Computed values

| formula | space group | case | method | remark | result |
|---|---|---|---|---|---|
| rutile SnO₂(110), initially bare, after 9.3 H per nm² were adsorbed | - | removal of one surface atom as H2O(g), 1.29 nm² cell | rev-vdW-DF2//r2SCAN+rVV10 | not checked against measurements; a rebuilt layer, which a real surface needn't reach; an upper bound; sensitive to the slab's thickness | removal energy at the easiest site found, with any ligands taken from the surface 0.70 eV |
| Ga DB (N_3 back-bonds) with added F, Si₃N₄ on polar GaN, near-interface | - | 0.6 Å into the GaN from interface 1, the Ga face, (0001), of GaN against Si3N4 | r²SCAN | one site in one model; shallow levels aren't counted; a lower structure may be missing | stable charge state across the GaN band gap 0.00 e |
| titanium monosilicide | Pnma | (001) cleavage, FeB-type structure, axes b < c < a | r²SCAN | this method missed its lab check; leaves out plastic flow and lattice trapping | mode I critical stress intensity factor from the Griffith criterion, minimized over crack-front directions 1.05 MPa m^0.5; Griffith fracture toughness K_Ic (max. over crack front orientations) 1.07 MPa m^0.5 |
| amorphous InGaZnO_x (In/Ga/Zn molar ratio 1/2/1) | - | O atom (bonded to 1 In, 1 Ga and 1 Zn; 2.40 Å from the defect) at interstitial H (charge +1; as a hydroxyl; nearest metals In at 2.6 Å, Zn at 2.7 Å, In at 2.8 Å, Zn at 2.9 Å and In at 3.0 Å) | r²SCAN | not checked against measurements; a learned potential made the glass; without the cell's charged background, about 0.2 eV higher per unit of positive charge; with the core hole its sign may differ | initial-state oxygen 1s core-electron binding energy minus its mean value in the film without defects 0.03 eV; O 1s binding energy shift in the initial-state approximation, relative to the same atom without the defect -0.02 eV |
| amorphous InGaZnO_x (In/Ga/Zn molar ratio 2/1/3) | - | O atom (bonded to 1 In, 1 Ga and 2 Zn; 3.01 Å from the defect) at interstitial H (charge +1; as a hydroxyl; nearest metals In at 2.4 Å, Zn at 2.4 Å, Zn at 2.5 Å, Zn at 2.6 Å and Zn at 2.7 Å) | LAK on r2SCAN geometries | such values missed their lab check; a learned potential made the glass | nuclear quadrupole coupling constant C_Q of ¹⁷O 2.19 MHz |
| bare W(110) | - | C atom (bonded to 3 H and Si; one of 5 alike) of intact adsorbed SiMe3(NHSiMe3), coverage 0.88 per nm² | RPBE ΔSCF on r2SCAN+rVV10 geometries | not checked against measurements; at best metastable, as a reacted form is lower; the hole is probably overscreened in this small cell; a charge-transfer final state, so the main line may lie higher | core-level C 1s binding-energy shift (relative to C bonded to 3 H and Si in gaseous SiMe3(NHSiMe3), after adding the adsorbate-free surface's work function) 0.16 eV |
| m-zirconia | - | germanium incorporated on the zirconium sublattice neighboring scandium incorporated on the zirconium sublattice, charge 0, spin 1/2, about C1 symmetry, nucleus: Sc with 6 O at 2.05 to 2.28 Å, part of the defect, 2.85 Å from the atom with the most spin | PBEsol on HSE06 geometries | transition-metal guests' couplings missed their lab check; a lower, rearranged state exists | isotropic ⁴⁵Sc hyperfine coupling constant A_iso 1.37 MHz; anisotropic hyperfine constant b of ⁴⁵Sc (A∥ = a + 2b) 1.52 MHz |
| H interstitial in a stack of amorphous ZrO₂ between two TiN(001) electrodes with 5.2 more O per nm² | - | 2.7 Å inside the electrode from interface 1, 8.6×10¹³ per cm² | r²SCAN | one site in one model; only its sign was checked against measurements | change in n-type Schottky barrier height, ΔSBH_n (positive with rising EWF) -0.04 eV |
| amorphous In-Zn oxide (In:Zn = 5:1) | - | O atom (bonded to 3 In and 1 Zn at 2.09 to 2.32 Å), defect-free, quenched sample 5 | r²SCAN | such values missed their lab check; a learned potential made the glass | nuclear quadrupole coupling constant C_Q of ¹⁷O 1.61 MHz; asymmetry parameter of the nuclear quadrupole interaction 0.72 |
| elementary step RuCl₂(CO)₃* → RuCl₂(CO)₂* + CO* on Ru(0001) at an Al precoverage of 13.8 nm⁻² | - | 1.02 nm² cell | harmonic transition-state theory on RPBE//rev-vdW-DF2 | the surface itself rearranges; only an estimate, as no saddle converged; may be too fast, as any rise to the separated fragments isn't counted | log10 of the reactive sticking coefficient at 300 °C 0.0 |
| elementary step SiH₃Cl* → SiH₂Cl* + H* on the F-precovered (10.2 per nm²) Si-terminated IrSi(011) surface, axes b < a < c | - | 1.57 nm² cell | harmonic transition-state theory on rev-vdW-DF2 | this method missed its lab check on clean surfaces' barriers; the layer has a lower arrangement that the search missed; the saddle has no imaginary mode on a rigid slab; the surface itself rearranges; counts from the reactant's rearranged layer; the top may be too high, as its layer is in a higher form than the reactant's; the search may have missed a lower arrangement of the layer; may include a further rebuilding of the surface; any barrier to entering the layer is left out; DFT didn't follow the whole path; may be too fast, as any rise to the separated fragments isn't counted | decadic logarithm of the reactive sticking coefficient at 300 °C in the absence of blocking by the layer -2.0 |
| bare Pd(111) surface | - | surface Pd atom (bonded to 9 Pd, and to N of the adsorbate; 0.2 Å above the adsorbate-free surface's top heavy atom) beside intact adsorbed SiMe3(NMe2), coverage 0.95 per nm² | PBEsol ΔSCF on r2SCAN+rVV10 geometries | its lab check passed, but had no case like this | E_B(Pd 3d5/2) (E_F = 0, calibrated to one experimental line) 335.08 eV; Pd 3d5/2 core-level shift with respect to the substrate line 0.00 eV |
| CH₃OH* → CH₃O* + H* on Mo(110) precovered with 12.5 CO/nm² | - | 1.12 nm² cell | harmonic transition-state theory on r2SCAN+rVV10//rev-vdW-DF2 | the same calculation in rev-vdW-DF2 missed its lab check on clean surfaces' barriers; any barrier to entering the layer is left out | decadic logarithm of the reactive sticking coefficient at 300 °C in the absence of blocking by the layer -0.8 |
| the aqueous cleavage of the Zn-O bond of Zn(OH)(H2O)2-OGa(OH)2(H2O) (a cluster model of an oxide of In, Ga, Zn or Sn, such as IGZO or ITO) by HF | - | 3 further explicit waters, etchant at 1 mol/L, a path on which the metal first binds the new group | LC-ωPBE-D3(BJ)/SMD//B3LYP-D4 | this method missed its lab check; includes the metal's uptake of water; the metal may hold too few waters; forms with a further bridge, which can be much lower, were left out | G(reactant complex) − G(separated reactants) at 25 °C -33.8 kJ/mol; G(TS1) − G(separated reactants) for Zn–F formation at 25 °C -11.3 kJ/mol; G_rel(TS2) at 25 °C (Zn–O bond rupture, isolated reactants = 0) 0.1 kJ/mol |
| CH₃CHOH/Ir(111) (methylcyclopentadienyl precoverage 1.9 nm⁻²) | - | 1.61 nm² cell | rev-vdW-DF2 | this method missed its lab check on clean surfaces; the clean surface's cell may differ in width | adsorption energy relative to that on the clean surface (positive = destabilized) 0.16 eV |
| (101)-oriented alpha-cristobalite SiO₂ with 4.9 Q3 Si-OH surface sites per nm² | - | band of the bend of OH bonded to Si (mixed with the Si-O stretch of OH bonded to Si; motion of the slab's own bonds; the higher in wavenumber of 2 such; 4 modes per cell), 1.6 nm² cell | rev-vdW-DF2 | such values missed their lab check in r2SCAN+rVV10 | intensity-weighted average harmonic wavenumber 978 cm-1 |